Computed values

single Nb atom on suspended graphene with a one-ring pore (six C atoms removed) and O substituted at its 6 rim sites (at the site where it adsorbs) was studied in r2SCAN+rVV10, where its Bader charge on the Nb atom equals 0.91 e and its shortest Nb–O interatomic distance equals 2.27 Å.